{"compound": "amorphous Ga-Zn oxide (Ga:Zn = 2:1)", "system": "Ga atom (bonded to 4 O; 3.74 Å from the defect) at interstitial H (charge +1; as a hydroxyl; nearest metals Zn at 2.4 Å, Zn at 2.5 Å, Ga at 2.6 Å, Zn at 2.7 Å and Ga at 3.0 Å)", "method": "r2SCAN", "remark": "such values missed their lab check; a learned potential made the glass; includes a lasting rearrangement of the glass", "⁷¹Ga quadrupolar coupling constant C_Q [MHz]": 15.5, "EFG tensor asymmetry": 0.00}
{"compound": "gaseous ZnH(hmds)", "system": "name: (bis(trimethylsilyl)amido)hydridozinc", "method": "G0W0@ωB97X-D3(BJ)//ωB97X-D3(BJ)", "remark": "not checked against measurements", "binding energy of occupied level 20, counted from the highest, with levels of like energy grouped [eV]": 22.5, "binding energy of occupied level 21, counted from the highest, with levels of like energy grouped [eV]": 22.8, "binding energy of occupied level 22, counted from the highest, with levels of like energy grouped [eV]": 24.6}
{"compound": "perovskite SrZrO3 with 1 Sc for Zr and 1 Nb for Zr in 8 formula units", "system": "lowest arrangement found, stress-free, space group P-1, pseudocubic axes a ≤ b ≤ c", "method": "PBEsol on r²SCAN+rVV10 geometries", "remark": "not checked against measurements", "site-averaged aa component of the O Born effective charge tensor [e]": -2.80, "mean Born effective charge Z*_bb of O [e]": -2.83, "mean Z*_cc(O) [e]": -2.83}
{"compound": "gaseous Sc(OEt)3", "system": "name: triethoxoscandium", "method": "ωB97M-V//ωB97X-D3(BJ)", "Sc 4s character of the excess-electron orbital in the relaxed anion [%]": 42, "Sc 3d character of the excess-electron orbital in the relaxed anion [%]": 26, "fraction of the relaxed anion's excess-electron orbital outside the occupied free-atom shells [%]": 28, "r.m.s. radius of the attached electron's orbital in the geometry-optimised anion [Å]": 2.5}
{"compound": "Mo(110), with half a layer of O in threefold hollows (2×1)", "system": "intact adsorbed Hf(NEtMe)4, coverage 0.55 per nm²", "method": "r²SCAN on r²SCAN+rVV10 geometries", "remark": "at best metastable, as a reacted form is lower", "adsorbate-modified work function [eV]": 4.06}
{"compound": "W (tungsten)", "space_group": "Im-3m", "system": "freestanding 4.94-nm-thick (110)-oriented thin film, 22-monolayer film, J ∥ [001], 300 K", "method": "PBEsol + non-self-consistent spin-orbit coupling on rescaled r²SCAN geometries", "remark": "not checked against measurements", "ballistic electrical conductance per unit width with a rigid -0.2 eV shift of the Fermi level [G₀/nm]": 56.0, "ballistic electrical conductance per unit width with a rigid -0.1 eV shift of the Fermi level [G₀/nm]": 57.2, "ballistic electrical conductance per unit width with a rigid +0.1 eV shift of the Fermi level [G₀/nm]": 62.2, "ballistic electrical conductance per unit width with a rigid +0.2 eV shift of the Fermi level [G₀/nm]": 67.1}
{"compound": "beta-silicon nitride", "space_group": "P6_3/m", "system": "(Ti_Si–Mg_Si) defect complex, charge -1, spin 1/2, about C1 symmetry, nucleus: Ti with 4 N at 1.77 to 1.91 Å, part of the defect, 4.59 Å from the atom with the most spin", "method": "PBEsol on HSE06 geometries", "remark": "transition-metal guests' couplings missed their lab check", "A_iso(⁴⁷Ti) [MHz]": 0.19, "A_dip(⁴⁷Ti) (A∥ = A_iso + 2A_dip) [MHz]": -0.02}
{"compound": "the reaction CuI* → Cu* + I* on Al-terminated θ-CuAl2(001) precovered with 15.7 Al per nm²", "system": "1.46 nm² cell", "method": "optB88-vdW//rev-vdW-DF2", "remark": "the same calculation in rev-vdW-DF2 missed its lab check on clean surfaces' barriers; the surface itself rearranges", "E_TS relative to the gas-phase reactant [eV]": -3.39, "transition-state destabilisation relative to the clean surface, both energies referenced to the gas (positive = less stable) [eV]": -0.49}
{"compound": "CH2C* → CH2* + C* on Rh(100)", "method": "RPBE//rev-vdW-DF2", "remark": "not checked against measurements", "reaction energy E_rxn, non-interacting separate adsorbates [eV]": -0.04}
{"compound": "TaN (tantalum nitride)", "space_group": "P-6m2", "system": "brittle cleavage parallel to the (10-11) crystallographic plane, WC structure, interlayer spacing of 1.59 Å at the cleavage plane before separation, one face Ta-terminated and the other N-terminated", "method": "r²SCAN+rVV10 on r²SCAN geometries", "remark": "not checked against measurements; r2SCAN probably overstates the clean faces' magnetism", "relaxed W_sep (1×1 cell, total for the two surfaces) [J/m^2]": 7.24, "unrelaxed work of separation (both surfaces combined) [J/m^2]": 7.65, "critical stress σ_c for rigid cleavage, estimated at the r²SCAN peak-stress opening [GPa]": 63.9}
{"compound": "O vacancy with added H near the interface of monoclinic HfO2(001) on amorphous SiO2", "system": "defect depth 1.5 Å from interface 1, host m-HfO2", "method": "TASK", "remark": "one site in one model; shallow levels aren't counted; the passivant doesn't stay bonded at the defect; the defect moves or rebonds away from this site; includes a wider rearrangement of the stack; its depth differs with its charge", "preferred charge state with E_F at the top of the valence band of monoclinic HfO2 [e]": 3, "most stable charge state with the Fermi level at the conduction-band minimum of monoclinic HfO2 [e]": -1}
{"compound": "added Al atom in a-Si:H (H content 10 at.%)", "system": "charge state +1, averaged over cells", "method": "r2SCAN", "remark": "a learned potential made the glass; a saddle is unconfirmed", "glass strain energy at the top of the migration barrier [eV]": 0.11}
{"compound": "a-HfO2 with 6.7 OH nm⁻²", "system": "recoil ejection of O from the surface, 12.65 eV primary knock-on atom O, 3.17 Å deeper than the outermost atom, 3 O–Hf bonds to the slab, directed along the normal toward vacuum, 1.19 nm² cell, 0 K, one simulation", "method": "r²SCAN molecular dynamics", "remark": "a learned potential made the glass", "height of the O atom above its initial position at 43.98 fs [Å]": 3.52, "height of the O atom above its initial position at 52.97 fs [Å]": 4.02, "height of the O atom above its initial position at 61.97 fs [Å]": 4.50, "height of the O atom above its initial position at 72.47 fs [Å]": 5.04, "height of the O atom above its initial position at 82.97 fs [Å]": 5.55}
{"compound": "rhombohedral YOF", "space_group": "R-3m", "system": "Br on F's site", "method": "r²SCAN with HSE06 band edges + a polaron self-interaction correction", "remark": "a charge may not be stable; the host's gap may be too narrow", "(+1/0) level relative to the valence band maximum [eV]": 1.32, "(+1/0) level's depth below the conduction band minimum [eV]": 5.32}
{"compound": "W2C (ditungsten carbide)", "space_group": "P-31m", "system": "V_C–Cl complex, symmetry-distinct C site of lowest energy, 6 Cl–W and 7 Cl–C contacts, vacancy creation included, Cl2 gas and elemental C as reservoirs", "method": "RPBE on rescaled r²SCAN geometries", "remark": "not checked against measurements", "solution energy without ZPE correction [eV]": 5.00, "zero-point-corrected dissolution energy (zero-point term from r²SCAN) [eV]": 5.04}
{"compound": "In0.5Ga0.5P(001)(2×2)-H", "system": "band of the umbrella of CH3 bonded to Zn (one mode per cell) at the reacting site after the step Zn(CH3)2(g) + H* → ZnCH3* + CH4(g) (at a surface P atom; with one H on each dimer), cell covering 1.3 square nanometres", "method": "PBEsol", "remark": "the product may have lower forms", "harmonic frequency ω [cm-1]": 1130}
{"compound": "initial intermediate in aqueous-phase Si–O bond breaking by H3PO4 in the Si(OH)3–OSi(OH)2F cluster model of SiO2", "system": "3 further explicit waters, etchant at 1 mol/L, associative path; at this point: adduct", "method": "B3LYP-D4/C-PCM", "d(Si–O) for the bond to the leaving group [Å]": 1.644}
{"compound": "InP (indium phosphide)", "system": "(O_P–Be_In) defect complex, charge +2, atom: P with 1 O at 1.61 Å and 3 In at 2.55 to 2.60 Å, 1.6 Å from the defect", "method": "PBEsol ΔSCF on r²SCAN geometries", "remark": "such values missed their lab check, which had only other elements; one k-point can split like atoms by about 0.3 eV", "P 2p core-level binding energy shift from the defect-free crystal [eV]": 1.65}
{"compound": "indium gallium oxide (amorphous, 1 In per 1 Ga)", "system": "O vacancy holding one H (charge 0; as H on metal; the missing O was bonded to 1 In and 2 Ga; nearest metals Ga at 1.8 Å, In at 2.1 Å, Ga at 2.8 Å, In at 3.5 Å and Ga at 3.7 Å)", "method": "LAK on r²SCAN geometries", "remark": "not checked against measurements; a learned potential made the glass; it may ionize in a larger cell; this form is never the stable one in HSE06", "standard deviation σ of the entire In, Ga and H hyperfine pattern in ESR [mT]": 151.9, "square root of the second central moment of the full EPR spectrum due to In, Ga and H hyperfine interactions without the nucleus contributing most [mT]": 15.1, "spin-density participation ratio normalised to a cell of about 180 atoms": 0.022}
{"compound": "non-crystalline In–Ga–Zn oxide with [In]:[Ga]:[Zn] = 1:2:1", "system": "O atom (bonded to 3 Ga; 3.53 Å from the defect) at interstitial H (charge +1; as a hydroxyl; nearest metals Ga at 2.3 Å, Ga at 2.4 Å, In at 2.8 Å, Ga at 2.9 Å and In at 3.0 Å)", "method": "HSE06 on r²SCAN geometries", "remark": "such values missed their lab check; a learned potential made the glass; includes a lasting rearrangement of the glass", "NQCC C_Q for ¹⁷O [MHz]": 5.92}
{"compound": "reaction Al(Me-amd)I* → Al(Me-amd)* + I* on Al-terminated Ni2Al3(10-11)", "system": "Me-amd: N,N'-dimethylacetamidinate", "method": "optB88-vdW//rev-vdW-DF2", "remark": "this method puts whole depositions too far uphill", "reaction energy E_rxn, non-interacting separate adsorbates [eV]": 0.09}
{"compound": "Ni(dmap)2 adsorbed on Al/Ni-terminated NiAl(110) precovered with 21.9 Ni per nm²", "system": "1.64 nm² cell, dmap: 1-dimethylamino-2-propoxide", "method": "r²SCAN+rVV10//rev-vdW-DF2", "remark": "the same calculation in rev-vdW-DF2 missed its lab check on clean surfaces; may include the slab's own magnetism", "E_ads (negative if bound) [eV]": -3.66}
{"compound": "Al3V", "space_group": "I4/mmm", "system": "antisite disorder, D022 structure, long-range order parameter 0.75, where 1 is ordered and 0 random, begun with parallel moments", "method": "r²SCAN on PBEsol geometries", "remark": "this functional tends to overestimate metals' moments", "density of states at the Fermi level [states/(eV atom)]": 0.40, "total energy per atom referenced to the perfect lattice [eV atom⁻¹]": 0.124}
{"compound": "an intermediate of the gas-phase abstraction RhCl3 + GeH3 → RhCl2 + GeH3Cl", "system": "doublet, with both the old and the new bonds", "method": "PW6B95-D3(BJ)//ωB97X-D3(BJ)", "remark": "not checked against measurements; a ground state's spin is unsure", "relative enthalpy at 298 K (vs. separated reactants) [kJ mol⁻¹]": -248.1}
{"compound": "insertion YCl3(g) + SiF2(g) → Y(SiClF2)Cl2(g)", "method": "PBE0-D3(BJ)//ωB97X-D3(BJ)", "remark": "the same calculation in ωB97M-V missed its lab check on transition metals' reaction enthalpies; the bond is only partly broken in the product", "enthalpy of reaction at 298 K [kJ mol⁻¹]": -84.8}
{"compound": "a-SiO2 (4.1 OH/nm²)", "system": "surface O atom (bonded to Si, and to Sb of the adsorbate; 0.4 Å below the adsorbate-free surface's top heavy atom; one of 2 alike) beside the adsorbed product of the step O-H* + O-SbCl2* → (O)2SbCl* + HCl (earlier: SbCl3 binds at O-H and loses Cl as HCl), 0.69 nm⁻² coverage", "method": "r²SCAN ΔSCF on r²SCAN+rVV10 geometries", "remark": "its lab check passed, but had no case like this; one small patch, and a learned potential made the glass; the surface is metastable, as it has a lower form; the product may have lower forms; less sure, as electrons probably drifted into a level that the hole pulls down", "binding energy E_b of the oxygen 1s level with respect to the vacuum level of the surface without adsorbates (calibrated to one measured line) [eV]": 537.42, "O 1s chemical shift referenced to the substrate's own O 1s line [eV]": -0.79, "final-state contribution to the O 1s core-level shift relative to the substrate peak [eV]": -0.50}
{"compound": "Ag (silver)", "space_group": "Fm-3m", "system": "freestanding 0.71-nm-thick (111)-oriented thin film, 3 atomic planes, ordered array of 6.9 Cl adatoms per nm² on the upper surface", "method": "PBEsol on rescaled r²SCAN geometries", "electronic density of states D(E_F) per atom of the conducting material [states/(eV atom)]": 0.442}
{"compound": "half-SH, half-H terminated Ge(100)-(2×1) surface (one of each per dimer, every SH on the same side of the row)", "system": "etch step (*Ge)2(*GeH)Ge(SH) + HF(g) + H2O(g) → (*Ge)(*GeH)GeF(SH) + *GeH + H2O(g) (HF breaking the Ge-Ge back bond, with H2O as the proton's relay), site Ge with starting Ge–S and Ge–Ge distances of 2.26 and 2.45, 2.46, 2.50 Å, cell 1.28 nm²", "method": "HSE06-D3(BJ)//r²SCAN+rVV10", "remark": "not checked against measurements; a better way to the gas may need less", "energy to desorb the gaseous product [eV]": 0.45}
{"compound": "Cu (copper)", "space_group": "Fm-3m", "system": "(111) cleavage through a layer of substitutional Mn on Cu sites, 6.03 Mn atoms/nm² (1 per 3 primitive surface cells), charge-neutral supercell, cleaved between atomic layers 2.06 Å apart", "method": "r2SCAN", "remark": "this method missed its lab check", "segregation energy per Mn atom from the bulk to the relaxed fracture surface (negative for an embrittler) [eV]": -0.12, "relative change in relaxed cleavage energy compared with the pristine crystal [%]": -3.8}
{"compound": "hydroxylated hexagonal La2O3(0001) (10.0 OH nm⁻²)", "system": "reaction O-AlMe2* + H2O → O-AlMe(OH)* + CH4 (co-reactant's ligand exchange; following O-H* + AlMe3 → O-AlMe2* + CH4; the grafted Al is bonded to one O and one OH of the surface), cell cross-section 1.20 nm² parallel to the surface", "method": "transition-state theory on rev-vdW-DF2//r²SCAN+rVV10", "remark": "r2SCAN+rVV10 missed its lab check on barriers; a higher saddle may lie on the way; the barrier may be largely the molecule's release from another site", "base-10 logarithm of the per-site rate (s⁻¹, per free site) of barrier crossing from the gas at 1 Torr and 200 °C": -0.4, "base-10 logarithm of the per-site rate (s⁻¹, per free site) of barrier crossing from the gas at 1 Torr and 300 °C": 0.0, "base-10 logarithm of the per-site rate (s⁻¹, per free site) of barrier crossing from the gas at 1 Torr and 400 °C": 0.3, "log10 of the rate constant in s⁻¹ from the adsorbed state at 100 °C": -1.5, "log10 of the rate constant in s⁻¹ from the adsorbed state at 200 °C": 1.6, "log10 of the rate constant in s⁻¹ from the adsorbed state at 300 °C": 3.6}
{"compound": "hydroxylated α-Al2O3(0001), with 15.3 bridging OH per nm²", "system": "Br atom (in AlBr; bonded to Al) of the adsorbed product of the step O-H* + O-AlBr2* → (O)2AlBr* + HBr (earlier: AlBr3 monomer binds at O-H and loses Br as HBr), coverage 0.73 per nm²", "method": "PBEsol ΔSCF on r²SCAN+rVV10 geometries", "remark": "its lab check passed, but had no case like this; the product may have lower forms", "binding energy E_b of the bromine 3d5/2 level with respect to the vacuum level of the surface without adsorbates (calibrated to one measured line) [eV]": 73.27}
{"compound": "clean 4H-SiC (11-20)", "system": "surface C atom (bonded to 3 Si, and to Si of the adsorbate; 0.1 Å above the adsorbate-free surface's top heavy atom) beside reacted SiCl4 (split into Cl3Si (on C and Si) and Cl (on Si)), 0.93 nm⁻² coverage", "method": "r²SCAN+rVV10", "remark": "other products may be lower", "shortest C–Si bond length [Å]": 1.86, "length of the longest carbon–silicon bond [Å]": 1.98, "surface–adsorbate C–Si bond length [Å]": 1.83}